Compound  System  Functional  Remark  Result
aqueous oxidation of the Si-Ge bond of Si(OH)2-Ge on an edge of a ten-atom cage cut from silicon and capped with H, as on a (100) face, with Si elsewhere (a cluster model of SiGe) by H2O2  extra explicit H2O: 3, etchant: 1 mol/L, reaction type: multistep oxidation  ωB97M-V/SMD//B3LYP-D4  this method missed its lab check; ωB97M-V's barriers for Ge and SiGe are far above those from measured etch rates  Gibbs energy barrier at 25 °C (largest rise from the reactants or any minimum reached first) 80.8 kJ/mol; log10 of the Eyring rate per bond in s⁻¹ (25 °C, 1 mol/L of etchant) -1.4; log10 of the second-order Eyring rate constant per bond in L mol⁻¹ s⁻¹ (25 °C, dilute limit) -1.4
GeH(GeH3)2-GeH3/H2O etch reaction (germanium cluster model, Ge-Ge bond breaking, NH3-assisted, aqueous)  extra explicit H2O: 3, etchant: 1 mol/L, pathway: direct, no adduct  LC-ωPBE-D3(BJ)/SMD//B3LYP-D4  this method missed its lab check; ωB97M-V's barriers for Ge and SiGe are far above those from measured etch rates  Gibbs energy barrier at 25 °C (largest rise from the reactants or any minimum reached first) 147.9 kJ/mol; log10 of the Eyring rate per bond in s⁻¹ (25 °C, 1 mol/L of etchant) -13.1
cleavage of the Si(OH)2-Si backbond by NH2O⁻ in water on an edge of the H-capped Si10 cage model of Si(100)  microsolvated by 3 extra waters, 1 mol/L etchant, associative route  LC-ωPBE-D3(BJ)/SMD//B3LYP-D4  this method missed its lab check  Gibbs energy barrier at 25 °C (largest rise from the reactants or any minimum reached first) 48.6 kJ/mol; log10 of the Eyring rate per bond in s⁻¹ (25 °C, 1 mol/L of etchant) 4.3
the aqueous oxidation of the Si-Ge bond of Si(GeH3)(OH)2-GeH3 (a cluster model of SiGe) by H2O2  1 further explicit water, etchant at 1 mol/L, an alternative to the lowest path found, one-step oxidation  LC-ωPBE-D3(BJ)/SMD//B3LYP-D4  this method missed its lab check; ωB97M-V's barriers for Ge and SiGe are far above those from measured etch rates  Gibbs energy barrier at 25 °C (largest rise from the reactants or any minimum reached first) 146.1 kJ/mol
Si-O bond hydrolysis of SiH3-OH with H3PO4 assistance in aqueous medium  microsolvated by 3 extra waters, 1 mol/L etchant, associative route  r2SCAN-D4/SMD//B3LYP-D4  this method missed its lab check  Gibbs energy barrier at 25 °C (largest rise from the reactants or any minimum reached first) 54.7 kJ/mol; log10 of the Eyring rate per bond in s⁻¹ (25 °C, 1 mol/L of etchant) 3.2
aqueous-phase attack of the H2PO4⁻ ion that cleaves the Si–N bond of Si(NHSiH3)(OH)2-NHSiH3 (a cluster representing silicon nitride)  extra explicit waters: 3, etchant: 1 M, mechanism: associative, path: alternative to the lowest found  LC-ωPBE-D3(BJ)/SMD//B3LYP-D4  this method missed its lab check; ωB97M-V's Si-N barriers are far below those from measured etch rates  Gibbs energy barrier at 25 °C (largest rise from the reactants or any minimum reached first) 56.2 kJ/mol
oxidation by aqueous ClO⁻ of the Ge–Ge bond in germanium modeled as a Ge(GeH3)2(OH)–GeH3 cluster  alternative path (not the lowest found) via multi-step oxidation, 3 extra explicit waters, 1 M etchant  ωB97M-V/C-PCM//B3LYP-D4  this method missed its lab check; rough, as a constrained structure stands in for a saddle; only the oxidant's O transfer was searched, and its Cl transfer may be much faster; ωB97M-V's barriers for Ge and SiGe are far above those from measured etch rates  Gibbs energy barrier at 25 °C (largest rise from the reactants or any minimum reached first) 84.0 kJ/mol
NH3-assisted hydrolysis of the Si–C bond in Si(OH)2F-CH3 (a low-k organosilicate cluster model) in aqueous solution  microsolvated by 3 extra waters, 1 mol/L etchant, associative route  PBE0-D3(BJ)/SMD//B3LYP-D4  this method missed its lab check  Gibbs energy barrier at 25 °C (largest rise from the reactants or any minimum reached first) 146.6 kJ/mol; log10 of the Eyring rate per bond in s⁻¹ (25 °C, 1 mol/L of etchant) -12.9
HF-induced splitting of Zr(OH)3-OZr(OH)3 (ZrO2 model cluster) at its Zr–O bond under aqueous conditions  1 further explicit water, etchant at 1 M, pathway in which the metal is attacked first by the new group  PBE0-D3(BJ)/SMD//B3LYP-D4  this method missed its lab check; rough, as its top isn't a saddle; the metal has fewer neighbors than in many solids, so may react far more easily than its film; the metal may hold too few waters; ωB97M-V's barriers on metals are below measured ones; forms with a further bridge, which can be much lower, were left out  Gibbs energy barrier at 25 °C (largest rise from the reactants or any minimum reached first) 49.4 kJ/mol; log10 of the Eyring rate per bond in s⁻¹ (25 °C, 1 mol/L of etchant) 4.1
Si–H bond cleavage in Si(SiH3)3-H (Si cluster model) by H2O in aqueous solution  +4 explicit H2O, pure H2O, associative  PBE0-D3(BJ)/SMD//B3LYP-D4  this method missed its lab check  Gibbs energy barrier at 25 °C (largest rise from the reactants or any minimum reached first) 119.1 kJ/mol; log10 of the Eyring rate per bond in s⁻¹ (25 °C, in pure water) -8.1
Si(OH)3-Si(GeH3)3 as a SiGe cluster model, Si-Si bond oxidized by CH3CO3H(aq)  extra explicit H2O: 3, etchant: 1 mol/L, reaction type: multistep oxidation  PBE0-D3(BJ)/SMD//B3LYP-D4  this method missed its lab check  Gibbs energy barrier at 25 °C (largest rise from the reactants or any minimum reached first) 72.2 kJ/mol; log10 of the Eyring rate per bond in s⁻¹ (25 °C, 1 mol/L of etchant) 0.1
the aqueous cleavage of the Ge-Si bond of GeH2(SiH3)-SiH3 (a cluster model of SiGe) by OH⁻  6 further explicit waters, etchant at 1 mol/L, direct path with no adduct  r2SCAN-D4/SMD//B3LYP-D4  this method missed its lab check; ωB97M-V's barriers for Ge and SiGe are far above those from measured etch rates  Gibbs energy barrier at 25 °C (largest rise from the reactants or any minimum reached first) 127.7 kJ/mol; log10 of the Eyring rate per bond in s⁻¹ (25 °C, 1 mol/L of etchant) -9.6